Simulation summary

We ran WC on ScGa2AlN4 (P3m1) (at 4 GPa) and found that its theoretical E_g is 2.59 eV.
We ran PET-MAD-S 1.6 (machine-learned potential) on InAlO₃ (P6₃/mmc, No. 194) and found that its lowest zone-center optical phonon frequency (negative if imaginary) is 96.78 cm^-1.
We ran LAK on NbAg (P4/mmm) (+3% biaxial strain in the (001) plane, other dimensions held) and found that its N(E) within ~0.2 eV of E_F is 1.004 states/eV per atom and its average v_F is 5.015 10⁵ m/s.
We ran SevenNet-0 (machine-learned potential) on Zn₂InAl₃O₈ (R3̄m, No. 166) and found that its volume is 10.6 Å³ per atom.
We ran DFT-LDA on ordered GaP₀.₅As₀.₅ (P3m1, No. 156) (in the Al₂PAs lattice) and found that its CBM effective mass is 0.15 m_e.
When FeNi₂ (I4/mmm, No. 139) is calculated with DFT (PBEsol), the ΔE_f is -0.04 eV/atom.
When AsP₂ (C2/m, No. 12) is calculated with PBE+D3, the N(E) within ~0.4 eV of E_F is 0.358 states/eV per atom.
We ran WC on Cd2SSe (Pmc21) (remark: doubtful: it includes the strain energy of another functional's geometry) and found that its total-energy difference E − E(ordered Cm) is -2.529 meV/atom.
When Pb₂BiNbO₆ (Pmm2, No. 25) is calculated with DFT (PBEsol), the CBM effective mass is 0.53 m_e.
We ran DFT-LDA on NbWMo₂S₈ (Cm, No. 8) (at 6 GPa) (remark: doubtful) and found that its N(E) within ~0.4 eV of E_F is 0.232 states/eV per atom.
When In₄PAs₂Sb (Aem2, No. 39) is calculated with r2SCAN meta-GGA (remark: doubtful: it includes the strain energy of another functional's geometry), the ΔE_f is -0.32 eV/atom.
When Ti₄C₃N (R3̄m, No. 166) (biaxially strained by -0.75% in the (0001) plane) is calculated with DFT (PBEsol), the volume is 9.7 Å³ per atom.
When CsGeI2Br (P4/mmm) is calculated with DFT (PBEsol), the lowest zone-center optical phonon frequency (negative if imaginary) is -114.0 cm^-1.
We ran DFT (PBEsol) on BaSrHfTiO6 (Pmmm) and found that its polycrystalline shear modulus in the Voigt-Reuss-Hill approximation is 105.2 GPa and its E_VRH is 263.2 GPa.
We ran MEAM (force field) on Co2Cu3 (R-3m) (+1% biaxial strain in the (0001) plane) and found that its volume is 11.8 Å³ per atom.
When ZrPtS₄ (P2/m, No. 10) is calculated with GLLB-SC, the direction-averaged hole mass m_h (harmonic mean) is 0.532 m_e.